{"compound": "4H-SiC", "system": "silicon–carbon divacancy, 4H polytype, charge -1, spin 1/2, on the quasi-cubic site of C and the quasi-cubic site of Si, about Cs symmetry, nucleus: Si with 4 C at 1.84 to 1.90 Å, 1.84 Å from the atom with the most spin", "method": "hybrid DFT (HSE06)", "remark": "the isotropic part lacks core polarization", "isotropic ²⁹Si hyperfine coupling a [MHz]": 29.4, "axial ²⁹Si hyperfine coupling b (A∥ = a + 2b) [MHz]": 0.81}
{"compound": "monoclinic HfO2", "space_group": "P21/c", "system": "interstitial Fe, charge +1, spin 3/2, about Ci symmetry, nucleus: O with 1 Fe at 2.01 Å and 3 Hf at 2.09 to 2.18 Å, 2.01 Å from the atom with the most spin, mean of 2 alike", "method": "hybrid DFT (HSE06)", "principal ¹⁷O hyperfine value (smallest in size) [MHz]": -7.40, "principal ¹⁷O hyperfine value (middle in size) [MHz]": -8.47, "principal ¹⁷O hyperfine value (largest in size) [MHz]": -13.7, "core-polarization part of the isotropic ¹⁷O hyperfine coupling [MHz]": 1.84}